DFT results

Compound, Space group, Functional, Remark, Result
tetragonal Ag1 In5 Se8, P-42m, r²SCAN and r²SCAN+rVV10, signs depend on the cell's orientation, electrons' part of the Pockels coefficient (r41) 3.75 pm/V; electrons' part of the Pockels coefficient (r63) 3.72 pm/V
monoclinic B3 Ba1 Li1 S6, Cc, DFT (r2SCAN), signs depend on the cell's orientation, electrons' part of the Pockels coefficient (r62) -1.27 pm/V; electrons' part of the Pockels coefficient (r21) -1.21 pm/V; electrons' part of the Pockels coefficient (r11) 0.97 pm/V; electrons' part of the Pockels coefficient (r42) 0.60 pm/V; electrons' part of the Pockels coefficient (r33) -0.49 pm/V; electrons' part of the Pockels coefficient (r23) 0.32 pm/V
Cd5TeS4, I-4m2, r²SCAN and r²SCAN+rVV10, signs depend on the cell's orientation, electrons' part of the Pockels coefficient (r51) 2.13 pm/V; electrons' part of the Pockels coefficient (r13) 2.07 pm/V
monoclinic B11 Li6 O22 Rb5, C2, DFT (r2SCAN), signs depend on the cell's orientation, electrons' part of the Pockels coefficient (r41) 0.05 pm/V; electrons' part of the Pockels coefficient (r12) 0.09 pm/V; electrons' part of the Pockels coefficient (r52) 0.05 pm/V; electrons' part of the Pockels coefficient (r61) 0.09 pm/V; electrons' part of the Pockels coefficient (r22) -0.14 pm/V; electrons' part of the Pockels coefficient (r43) 0.07 pm/V